According to AM05, Zr3PdAl3Ge2 [P-62m] has a ΔH_f of -0.73 eV per atom.
According to SevenNet-l3i5 (machine-learned potential), InYTe2 [#166] has a C44 of 12.83 GPa, an isotropic Poisson ratio (VRH) of 0.289, a speed of sound (longitudinal, polycrystalline) of 2.826 km s⁻¹, a transverse elastic wave velocity in the polycrystal of 1.541 km s⁻¹ and a Debye temperature from elastic constants of 155.5 K.
According to PBEsol, ordered ZnS0.2Se0.8 [#119] has a static ε_r of 10.1.
At the vdW-DF2 level, In2CuAsTe2 [#119] (remark: without LO-TO splitting) shows a highest optical phonon frequency at Γ of 178 cm-1.